formula  symmetry  case  theory  remark  result
methylated amorphous SiO$_2$ with 2.8 × 10¹⁴ Si-CH$_3$/cm² and 1.4 × 10¹⁴ OH/cm² (SiOCH model)  -  reaction BuPO3H2 → O2P(OH)Bu* + H* (by O-H scission, opening one of the surface's Si-O bonds; BuPO3H2 = butylphosphonic acid), lateral cell area: 1.45 nm²  HSE06-D3(BJ)//r²SCAN+rVV10  r2SCAN+rVV10 missed its lab check on barriers; a lower path may exist; one patch of a glass that a learned potential made; the slab may have a lower form  E$_{TS}$ − E$_{IS}$, with the adsorbed state as initial state (IS) 1.68 eV; E$_{TS}$ − E(separated reactants) 0.33 eV
aqueous cleavage of the Ge-H bond of GeH(GeH3)2-H (a cluster model of germanium) by HO2⁻ (keeping its O-O bond)  -  3 extra explicit H2O, [etchant] = 1 M, direct route, no adduct  PBE0-D3(BJ)/SMD//B3LYP-D4  this method missed its lab check; ωB97M-V's barriers for Ge and SiGe are far above those from measured etch rates  maximum Gibbs energy rise from the reactants or any minimum to a later transition state at 25 °C 118.5 kJ/mol; log10 of the Eyring rate constant per bond (s⁻¹) at 25 °C and 1 M etchant -8.0
clean m-HfO$_2$(001)  -  C atom (in CH3; bonded to 3 H, and to Hf of the surface) of reacted AlMe3 (split into C2H6Al (on Hf and O) and CH3 (on Hf)), 0.95 nm⁻² coverage  PBEsol ΔSCF on r²SCAN+rVV10 geometries  not checked against measurements; the surface is metastable, as it has a lower form; other products may be lower  C 1s XPS chemical shift vs. gas-phase Al(CH3)3 (its C bonded to 3 H and Al) -1.22 eV
CH$_3$C(ads) on Rh(211)  -  simulation cell of 1.07 nm² in the surface plane  r²SCAN+rVV10//rev-vdW-DF2  the slab's lower magnetic state isn't used  adsorbate formation energy averaged over the layer, 9.4 nm⁻², with chemical potentials set by CH$_4$(g) and H$_2$(g) 1.54 eV; adsorbate formation energy averaged over the layer, 11.2 nm⁻², with chemical potentials set by CH$_4$(g) and H$_2$(g) 1.88 eV
gas-phase reaction IrCp(C4H6) → IrCp + butadiene  -  C4H6: butadiene  PBE0-D3(BJ)  not checked against measurements  DH_298 (bond dissociation enthalpy) 462.7 kJ/mol; reaction entropy at a temperature of 298 K and a pressure of 1 bar 211 J/(mol K)
gaseous SiH4  -  name: silane  ωB97X-D3(BJ)  -  central atom–ligand distance d(Si–H) 1.482 Å; H–Si–H interatomic angle 109 degrees
reaction Zn(C2H5)(acac)* → Zn(acac)* + C2H5* on Mo(110)  -  acac: acetylacetonate  r²SCAN+rVV10//rev-vdW-DF2  the same calculation in rev-vdW-DF2 missed its lab check; a reactant or product has no intact minimum  transition-state energy relative to the adsorbed reactant 0.39 eV; transition-state level on the energy profile, with the gas-phase reactant as zero -3.57 eV
bare Ru(0001) surface  -  reaction HCOOH → CHO2* + H* (by C-H scission), surface cell area 1.01 nm², p = 10 Pa  transition-state theory on r²SCAN+rVV10  this method missed its lab check on sticking probabilities; a lower path may exist; the saddle may be that of another motion  log10 of the prefactor of the reaction from the adsorbed state in s⁻¹ at 250 °C 11.5; log10(k/s⁻¹) from the adsorbed state at 250 °C 9.2
the asymmetric 48.9° grain boundary (1 -4 0)/(-10 -2 7) (Σ51) in L12 Al3Lu  -  -  DFT-r2SCAN  -  areal excess volume 0.48 Å; nearest-neighbour Al–Al spacing (minimum) 2.54 Å; nearest-neighbor Al-Lu distance (shortest) 2.78 Å; nearest-neighbour Lu–Lu spacing (minimum) 3.26 Å
beta-Si$_3$N$_4$  -  point defect Pd$_{Si}$, total magnetization (μB): 2 for q = -2, 1 for q = -3  DFT-HSE06  -  (2−/3−) charge transition level above the VBM 4.01 eV; (2−/3−) charge transition level below the CBM 1.75 eV
LaPd3S4  Pm-3n  r2SCAN structure  DFT-HSE06  -  mean Fermi velocity v$_F$ 4.15 ×10⁵ m/s
bare (110)-oriented rutile SnO$_2$ surface  -  etch step CH3F(g) → CH3 (on 1 O) + F (on 1 Sn) (CH3F breaking its C-F bond), periodic slab with a lateral area of 1.29 nm²  transition-state theory on r²SCAN+rVV10  not checked against measurements; sensitive to the slab's thickness  log10(r/s⁻¹) for barrier crossing per vacant site from the gas at 1 Torr and 250 °C -3.2; log10(r/s⁻¹) for barrier crossing per vacant site from the gas at 1 Torr and 600 °C -0.8; common logarithm of the rate coefficient in s⁻¹ for crossing the barrier from the adsorbed state at 25 °C -12.4; common logarithm of the rate coefficient in s⁻¹ for crossing the barrier from the adsorbed state at 250 °C -2.1; common logarithm of the rate coefficient in s⁻¹ for crossing the barrier from the adsorbed state at 600 °C 3.5